Relaxed structures from a DFT study of HCOO adsorbed on Ru(10-15) precovered with 1.8 (EtCp) per nm²

They can include metastable forms and reference structures, such as a clean host or a free molecule. Learned potentials proposed many of the starting structures, and made any amorphous part.

A slab (C22H28O2Ru100), relaxed in rev-vdW-DF2 with the first 50 atoms held:
152
Lattice="14.2115 0 0 -6.4626 11.9131 0 0 0 25" pbc="T T F"
Ru 7.378 0.919 6
Ru 6.086 3.301 6
Ru 4.793 5.684 6
Ru 3.501 8.067 6
Ru 2.208 10.449 6
Ru 0.273 0.148 6.134
Ru -1.02 2.53 6.134
Ru -2.312 4.913 6.134
Ru -3.605 7.296 6.134
Ru -4.897 9.678 6.134
Ru 4.793 1.058 6.803
Ru 3.501 3.441 6.803
Ru 2.208 5.824 6.803
Ru 0.916 8.206 6.803
Ru -0.377 10.589 6.803
Ru 11.899 0.287 6.937
Ru 10.607 2.67 6.937
Ru 9.314 5.053 6.937
Ru 8.022 7.435 6.937
Ru 6.729 9.818 6.937
Ru 2.208 1.198 7.607
Ru 0.916 3.581 7.607
Ru -0.377 5.963 7.607
Ru -1.669 8.346 7.607
Ru -2.962 10.729 7.607
Ru 9.314 0.427 7.741
Ru 8.022 2.81 7.741
Ru 6.729 5.192 7.741
Ru 5.437 7.575 7.741
Ru 4.144 9.957 7.741
Ru -0.377 1.338 8.411
Ru -1.669 3.72 8.411
Ru -2.962 6.103 8.411
Ru -4.254 8.485 8.411
Ru -5.547 10.868 8.411
Ru 6.729 0.567 8.544
Ru 5.437 2.949 8.544
Ru 4.144 5.332 8.544
Ru 2.852 7.714 8.544
Ru 1.559 10.097 8.544
Ru 11.25 1.477 9.214
Ru 9.957 3.86 9.214
Ru 8.665 6.242 9.214
Ru 7.372 8.625 9.214
Ru 6.08 11.008 9.214
Ru 4.144 0.706 9.348
Ru 2.852 3.089 9.348
Ru 1.559 5.471 9.348
Ru 0.267 7.854 9.348
Ru -1.026 10.237 9.348
Ru 8.671 1.622 10.011
Ru 7.374 4.003 10.008
Ru 6.081 6.381 10.011
Ru 4.792 8.77 10.017
Ru 3.498 11.148 10.023
Ru 1.576 0.851 10.131
Ru 0.286 3.235 10.12
Ru -1.018 5.622 10.132
Ru -2.316 7.987 10.128
Ru -3.604 10.381 10.114
Ru 6.082 1.766 10.785
Ru 4.8 4.146 10.779
Ru 3.501 6.526 10.784
Ru 2.206 8.91 10.783
Ru 0.905 11.298 10.767
Ru 11.907 3.364 10.931
Ru 9.297 8.129 10.94
Ru 8.002 10.503 10.945
Ru 13.17 0.984 10.95
Ru 10.591 5.735 10.964
Ru 3.485 1.891 11.645
Ru 0.898 6.651 11.642
Ru -0.432 9.008 11.604
Ru -1.703 11.42 11.633
Ru 10.592 1.121 11.707
Ru 9.285 3.498 11.721
Ru 2.201 4.277 11.653
Ru 7.99 5.869 11.716
Ru 6.693 8.262 11.72
Ru 5.422 10.645 11.724
Ru 0.894 2.003 12.332
Ru -0.366 4.429 12.308
Ru -1.714 6.783 12.341
Ru -2.979 9.184 12.313
Ru -4.304 11.563 12.33
Ru 7.968 1.278 12.461
Ru 6.68 3.621 12.469
Ru 5.392 6.01 12.474
Ru 4.112 8.368 12.461
Ru 2.809 10.797 12.547
Ru 12.589 2.213 13.137
Ru 9.98 6.998 13.141
Ru 7.429 11.73 13.085
Ru 5.475 1.435 13.214
Ru 11.305 4.529 13.151
Ru 1.552 8.568 13.245
Ru 8.721 9.362 13.153
Ru 0.217 10.932 13.219
Ru 4.17 3.776 13.271
Ru 2.863 6.179 13.27
H 6.463 6.638 14.616
C 3.181 10.506 14.745
H 9.119 0.766 14.844
C 2.313 11.645 14.761
H 0.73 4.617 14.856
H 4.26 10.571 14.882
C 11.535 2.171 15.066
C 10.763 3.421 15.052
C -3.75 7.905 15.108
H 5.594 8.923 15.05
C -4.311 9.27 15.102
C 2.373 9.319 15.1
H 11.103 1.189 15.247
H 9.678 3.461 15.162
H -0.599 6.711 15.159
C 9.349 6.993 15.242
C 0.962 11.245 15.177
C -1.301 2.519 15.325
C 11.677 4.497 15.341
C 8.136 7.772 15.304
C 8.481 9.164 15.317
C 1.008 9.785 15.271
H -3.72 10.159 15.313
H -1.852 11.606 15.34
C -1.214 3.948 15.428
O 4.152 4.011 15.358
O 3.116 6.032 15.355
H -2.72 7.703 15.401
C 6.784 7.194 15.536
H 6.589 1.245 15.647
H 9.384 5.962 15.594
H 2.78 8.459 15.634
H -0.513 1.845 15.661
C 0.036 4.713 15.72
H -2.789 5.484 15.714
H 7.829 9.961 15.675
H 0.234 9.2 15.77
C 3.677 5.041 15.918
C 5.722 8.222 15.892
C -0.171 6.19 16.035
C 6.591 0.22 16.077
H 4.758 7.735 16.078
H 6.867 6.412 16.313
H 0.792 6.667 16.262
C -1.31 11.667 16.3
H 0.562 4.205 16.551
H 5.998 8.802 16.788
H -1.346 10.672 16.772
H -0.844 6.333 16.895
H 4.613 0.457 16.951
H 3.756 5.084 17.022
H 7.104 0.308 17.056

A slab (C22H28O2Ru100), relaxed in rev-vdW-DF2 with the first 50 atoms held:
152
Lattice="14.2115 0 0 -6.4626 11.9131 0 0 0 25" pbc="T T F"
Ru 7.378 0.919 6
Ru 6.086 3.301 6
Ru 4.793 5.684 6
Ru 3.501 8.067 6
Ru 2.208 10.449 6
Ru 0.273 0.148 6.134
Ru -1.02 2.53 6.134
Ru -2.312 4.913 6.134
Ru -3.605 7.296 6.134
Ru -4.897 9.678 6.134
Ru 4.793 1.058 6.803
Ru 3.501 3.441 6.803
Ru 2.208 5.824 6.803
Ru 0.916 8.206 6.803
Ru -0.377 10.589 6.803
Ru 11.899 0.287 6.937
Ru 10.607 2.67 6.937
Ru 9.314 5.053 6.937
Ru 8.022 7.435 6.937
Ru 6.729 9.818 6.937
Ru 2.208 1.198 7.607
Ru 0.916 3.581 7.607
Ru -0.377 5.963 7.607
Ru -1.669 8.346 7.607
Ru -2.962 10.729 7.607
Ru 9.314 0.427 7.741
Ru 8.022 2.81 7.741
Ru 6.729 5.192 7.741
Ru 5.437 7.575 7.741
Ru 4.144 9.957 7.741
Ru -0.377 1.338 8.411
Ru -1.669 3.72 8.411
Ru -2.962 6.103 8.411
Ru -4.254 8.485 8.411
Ru -5.547 10.868 8.411
Ru 6.729 0.567 8.544
Ru 5.437 2.949 8.544
Ru 4.144 5.332 8.544
Ru 2.852 7.714 8.544
Ru 1.559 10.097 8.544
Ru 11.25 1.477 9.214
Ru 9.957 3.86 9.214
Ru 8.665 6.242 9.214
Ru 7.372 8.625 9.214
Ru 6.08 11.008 9.214
Ru 4.144 0.706 9.348
Ru 2.852 3.089 9.348
Ru 1.559 5.471 9.348
Ru 0.267 7.854 9.348
Ru -1.026 10.237 9.348
Ru 8.667 1.617 10.023
Ru 7.378 4.004 10.009
Ru 6.083 6.388 10.02
Ru 4.796 8.769 10.01
Ru 3.5 11.157 10.006
Ru 1.57 0.85 10.117
Ru 0.275 3.232 10.124
Ru -1.014 5.616 10.118
Ru -2.314 8.002 10.121
Ru -3.609 10.377 10.121
Ru 6.079 1.759 10.783
Ru 4.793 4.14 10.765
Ru 3.502 6.524 10.783
Ru 2.205 8.91 10.785
Ru 0.916 11.291 10.776
Ru 13.183 0.977 10.938
Ru 11.882 3.367 10.949
Ru 10.615 5.75 10.933
Ru 9.305 8.13 10.96
Ru 8.014 10.521 10.952
Ru 3.462 1.884 11.642
Ru 2.163 4.266 11.617
Ru 0.895 6.647 11.647
Ru -0.407 9.039 11.638
Ru -1.729 11.4 11.609
Ru 10.601 1.126 11.702
Ru 9.289 3.507 11.71
Ru 8.013 5.885 11.706
Ru 6.716 8.277 11.705
Ru 5.418 10.649 11.721
Ru 0.87 2.014 12.339
Ru -0.4 4.387 12.334
Ru -1.662 6.821 12.31
Ru -3.009 9.187 12.341
Ru -4.301 11.547 12.342
Ru 6.697 3.638 12.446
Ru 5.404 6.024 12.535
Ru 4.089 8.429 12.451
Ru 2.834 10.755 12.45
Ru 8.019 1.256 12.575
Ru 12.596 2.203 13.092
Ru 11.298 4.614 13.141
Ru 10.012 6.932 13.15
Ru 8.702 9.375 13.129
Ru 7.418 11.741 13.123
Ru 5.426 1.4 13.229
Ru 4.08 3.795 13.219
Ru 1.579 8.578 13.209
Ru 0.27 10.926 13.236
Ru 2.861 6.25 13.293
H 10.589 1.341 14.656
C 7.832 1.938 14.747
C 5.479 6.521 14.693
H 3.94 11.51 14.747
C 8.541 0.696 14.785
C 5.683 5.098 14.801
H 6.284 7.247 14.831
H -0.65 7.359 14.81
H 8.318 2.905 14.871
H 6.666 4.632 14.899
C 6.416 1.712 15.088
C 10.338 4.651 15.105
C 9.478 5.842 15.084
C 4.082 6.808 15.113
O 8.068 9.304 15.126
O 6.963 11.286 15.116
C 1.096 11.549 15.104
C 6.255 0.271 15.232
C 9.996 0.545 15.152
C 4.443 4.462 15.215
H 8.398 5.822 15.219
H -2.127 9.362 15.176
C -2.52 5.112 15.287
C 3.456 5.533 15.348
C 10.304 6.99 15.347
H 4.131 8.952 15.305
H 9.994 3.653 15.375
C -2.547 6.552 15.385
H 1.675 8.383 15.457
H -1.677 4.512 15.629
H 5.875 2.414 15.723
C -1.348 7.393 15.678
H -4.264 7.966 15.67
C 7.362 10.216 15.66
H 1.385 10.679 15.694
H -1.054 11.729 15.746
H 4.393 3.56 15.827
H 2.519 5.39 15.889
C 3.799 8.073 15.892
C -1.65 8.845 16.027
C 2.356 8.261 16.333
H -0.721 9.381 16.265
H -0.788 6.903 16.498
C 10.217 0.592 16.67
H 7.066 10.054 16.715
H 4.443 8.045 16.795
H 11.289 0.487 16.896
H 1.98 7.394 16.897
H -2.322 8.92 16.896
H 2.247 9.153 16.966
H 9.863 1.545 17.093
H 3.214 11.692 17.179

A slab (C22H28O2Ru100), relaxed in rev-vdW-DF2 with the first 50 atoms held:
152
Lattice="14.2115 0 0 -6.4626 11.9131 0 0 0 25" pbc="T T F"
Ru 7.378 0.919 6
Ru 6.086 3.301 6
Ru 4.793 5.684 6
Ru 3.501 8.067 6
Ru 2.208 10.449 6
Ru 0.273 0.148 6.134
Ru -1.02 2.53 6.134
Ru -2.312 4.913 6.134
Ru -3.605 7.296 6.134
Ru -4.897 9.678 6.134
Ru 4.793 1.058 6.803
Ru 3.501 3.441 6.803
Ru 2.208 5.824 6.803
Ru 0.916 8.206 6.803
Ru -0.377 10.589 6.803
Ru 11.899 0.287 6.937
Ru 10.607 2.67 6.937
Ru 9.314 5.053 6.937
Ru 8.022 7.435 6.937
Ru 6.729 9.818 6.937
Ru 2.208 1.198 7.607
Ru 0.916 3.581 7.607
Ru -0.377 5.963 7.607
Ru -1.669 8.346 7.607
Ru -2.962 10.729 7.607
Ru 9.314 0.427 7.741
Ru 8.022 2.81 7.741
Ru 6.729 5.192 7.741
Ru 5.437 7.575 7.741
Ru 4.144 9.957 7.741
Ru -0.377 1.338 8.411
Ru -1.669 3.72 8.411
Ru -2.962 6.103 8.411
Ru -4.254 8.485 8.411
Ru -5.547 10.868 8.411
Ru 6.729 0.567 8.544
Ru 5.437 2.949 8.544
Ru 4.144 5.332 8.544
Ru 2.852 7.714 8.544
Ru 1.559 10.097 8.544
Ru 11.25 1.477 9.214
Ru 9.957 3.86 9.214
Ru 8.665 6.242 9.214
Ru 7.372 8.625 9.214
Ru 6.08 11.008 9.214
Ru 4.144 0.706 9.348
Ru 2.852 3.089 9.348
Ru 1.559 5.471 9.348
Ru 0.267 7.854 9.348
Ru -1.026 10.237 9.348
Ru 8.666 1.617 10.019
Ru 7.374 4.001 10.01
Ru 6.08 6.388 10.018
Ru 4.795 8.765 10.012
Ru 3.502 11.15 10.009
Ru 1.572 0.848 10.122
Ru 0.281 3.241 10.133
Ru -1.011 5.615 10.136
Ru -2.311 7.999 10.114
Ru -3.608 10.38 10.126
Ru 6.084 1.759 10.781
Ru 4.793 4.144 10.78
Ru 3.505 6.529 10.779
Ru 2.208 8.904 10.786
Ru 0.916 11.283 10.77
Ru 13.193 0.989 10.93
Ru 10.596 5.747 10.934
Ru 9.299 8.117 10.948
Ru 11.883 3.36 10.958
Ru 8 10.518 10.965
Ru 3.481 1.893 11.64
Ru 0.9 6.657 11.646
Ru -0.403 9.034 11.635
Ru -1.728 11.406 11.602
Ru 10.589 1.126 11.698
Ru 9.293 3.495 11.702
Ru 2.199 4.275 11.652
Ru 7.98 5.874 11.723
Ru 6.702 8.262 11.728
Ru 5.407 10.646 11.727
Ru 0.926 2.038 12.311
Ru -0.412 4.411 12.342
Ru -1.679 6.81 12.314
Ru -3.005 9.187 12.324
Ru -4.285 11.533 12.337
Ru 6.666 3.654 12.459
Ru 5.385 6.006 12.468
Ru 4.091 8.386 12.471
Ru 2.829 10.749 12.458
Ru 8.005 1.244 12.552
Ru 12.599 2.167 13.134
Ru 11.292 4.651 13.14
Ru 8.715 9.349 13.094
Ru 5.44 1.399 13.24
Ru 10 6.969 13.153
Ru 1.605 8.578 13.214
Ru 0.251 10.912 13.226
Ru 7.395 11.748 13.159
Ru 4.158 3.797 13.27
Ru 2.852 6.196 13.274
C 8.461 0.507 14.743
C 7.901 1.824 14.74
H 9.526 0.291 14.839
H 1.843 2.473 14.894
H 8.485 2.736 14.86
C 12.03 1.298 15.049
H 6.898 7.392 14.96
C 6.057 11.827 15.029
H 2.717 0.12 15.128
C 6.473 1.716 15.1
C 10.497 4.748 15.139
H 8.288 5.232 15.06
C -2.575 5.638 15.139
C 9.312 5.603 15.068
C -3.101 7.017 15.145
H 5.412 10.95 15.077
H 8.918 9.008 15.185
C 0.974 11.441 15.154
C 6.196 0.298 15.259
H 11 1.568 15.279
C -1.036 2.147 15.27
C 9.677 6.972 15.294
C 0.131 1.297 15.394
O 4.161 4.056 15.359
O 3.031 6.026 15.361
H -2.487 7.89 15.367
H -0.073 8.796 15.37
C 7.457 11.846 15.363
H -1.575 5.401 15.503
H 5.937 2.5 15.641
H 10.477 3.74 15.559
C 1.493 1.819 15.721
H -1.053 3.168 15.651
H 2.235 9.795 15.68
H 8.05 11.008 15.722
C 8.79 8.074 15.813
H -1.155 11.827 15.761
C 3.631 5.064 15.922
C 7.311 7.715 15.93
C 2.551 0.764 16.011
C 1.336 10.301 16.086
H 3.504 1.253 16.256
H 6.727 8.584 16.267
C 0.231 9.271 16.322
H 1.387 2.504 16.585
H 7.166 6.905 16.66
H 9.181 8.401 16.796
H -0.667 9.731 16.764
H 2.264 0.121 16.858
H 3.7 5.101 17.027
H 0.577 8.479 17
H 1.644 10.734 17.059

A slab (C22H28O2Ru100), relaxed in rev-vdW-DF2 with the first 50 atoms held:
152
Lattice="14.2115 0 0 -6.4626 11.9131 0 0 0 25" pbc="T T F"
Ru 7.378 0.919 6
Ru 6.086 3.301 6
Ru 4.793 5.684 6
Ru 3.501 8.067 6
Ru 2.208 10.449 6
Ru 0.273 0.148 6.134
Ru -1.02 2.53 6.134
Ru -2.312 4.913 6.134
Ru -3.605 7.296 6.134
Ru -4.897 9.678 6.134
Ru 4.793 1.058 6.803
Ru 3.501 3.441 6.803
Ru 2.208 5.824 6.803
Ru 0.916 8.206 6.803
Ru -0.377 10.589 6.803
Ru 11.899 0.287 6.937
Ru 10.607 2.67 6.937
Ru 9.314 5.053 6.937
Ru 8.022 7.435 6.937
Ru 6.729 9.818 6.937
Ru 2.208 1.198 7.607
Ru 0.916 3.581 7.607
Ru -0.377 5.963 7.607
Ru -1.669 8.346 7.607
Ru -2.962 10.729 7.607
Ru 9.314 0.427 7.741
Ru 8.022 2.81 7.741
Ru 6.729 5.192 7.741
Ru 5.437 7.575 7.741
Ru 4.144 9.957 7.741
Ru -0.377 1.338 8.411
Ru -1.669 3.72 8.411
Ru -2.962 6.103 8.411
Ru -4.254 8.485 8.411
Ru -5.547 10.868 8.411
Ru 6.729 0.567 8.544
Ru 5.437 2.949 8.544
Ru 4.144 5.332 8.544
Ru 2.852 7.714 8.544
Ru 1.559 10.097 8.544
Ru 11.25 1.477 9.214
Ru 9.957 3.86 9.214
Ru 8.665 6.242 9.214
Ru 7.372 8.625 9.214
Ru 6.08 11.008 9.214
Ru 4.144 0.706 9.348
Ru 2.852 3.089 9.348
Ru 1.559 5.471 9.348
Ru 0.267 7.854 9.348
Ru -1.026 10.237 9.348
Ru 8.672 1.617 10.021
Ru 7.375 4.006 10.002
Ru 6.082 6.386 10.023
Ru 4.797 8.769 10.01
Ru 3.499 11.155 10.017
Ru 1.568 0.849 10.119
Ru 0.27 3.231 10.12
Ru -1.017 5.611 10.12
Ru -2.31 7.998 10.125
Ru -3.6 10.38 10.125
Ru 6.083 1.761 10.781
Ru 4.792 4.145 10.779
Ru 3.498 6.527 10.776
Ru 2.2 8.912 10.774
Ru 0.889 11.28 10.815
Ru 13.188 0.978 10.939
Ru 10.603 5.749 10.93
Ru 9.308 8.133 10.94
Ru 8.014 10.52 10.944
Ru 11.883 3.375 10.955
Ru 3.472 1.884 11.643
Ru 2.163 4.249 11.613
Ru 0.89 6.652 11.639
Ru -0.403 9.037 11.637
Ru -1.694 11.42 11.631
Ru 10.581 1.113 11.727
Ru 9.284 3.495 11.716
Ru 8.005 5.891 11.694
Ru 6.725 8.277 11.702
Ru 5.416 10.644 11.729
Ru 0.875 2.017 12.332
Ru -0.399 4.396 12.329
Ru -1.668 6.803 12.317
Ru -3.005 9.167 12.329
Ru -4.299 11.553 12.333
Ru 8.002 1.269 12.46
Ru 6.709 3.599 12.452
Ru 4.08 8.431 12.452
Ru 2.837 10.772 12.454
Ru 5.42 6.04 12.555
Ru 12.597 2.201 13.094
Ru 10.039 6.942 13.131
Ru 8.696 9.358 13.117
Ru 7.428 11.725 13.118
Ru 5.469 1.488 13.232
Ru 4.159 3.787 13.243
Ru 11.309 4.6 13.169
Ru 2.834 6.19 13.231
Ru 1.619 8.557 13.204
Ru 0.285 10.949 13.43
C 5.865 5.555 14.745
C 5.177 6.804 14.739
H 5.672 7.773 14.83
H 8.703 4.235 14.915
H 6.943 5.463 14.86
H -3.112 11.754 14.883
H 2.252 2.647 14.997
H -1.034 2.702 15.033
C 9.585 4.872 14.995
H -3.057 9.998 14.999
C 4.915 4.491 15.124
C 9.565 6.318 15.128
C 3.772 6.564 15.112
O 8.197 9.32 15.15
C 6.098 0.255 15.239
C -2.439 5.507 15.223
C -3.266 6.729 15.193
O 7.151 11.334 15.164
H 10.577 2.244 15.319
C 10.899 4.358 15.273
C 3.609 5.125 15.294
C -1.169 10.965 15.299
H 8.335 0.545 15.434
H 5.712 1.276 15.439
C -0.277 9.863 15.405
C 1.025 11.78 15.362
H -1.389 5.504 15.514
H 8.708 6.909 15.455
H -0.578 8.818 15.465
C 1.073 10.352 15.465
C -2.654 10.923 15.451
H -2.917 7.69 15.569
H 5.236 3.644 15.736
H 1.513 4.967 15.708
H 3.204 7.29 15.701
H 1.969 9.763 15.658
C 7.555 10.265 15.707
C 11.144 3.002 15.89
C 12.609 2.596 15.999
C 2.37 3.008 16.036
C 2.46 4.531 16.076
H 12.725 1.558 16.333
H 3.272 2.536 16.456
H 1.505 2.648 16.614
H -1.05 3.258 16.685
H 7.327 10.136 16.783
H 10.709 3.01 16.91
C -3.066 11.011 16.928
H -4.161 11.011 17.017
H 2.563 4.868 17.127
H 3.776 0.022 17.391
H -2.673 10.158 17.503
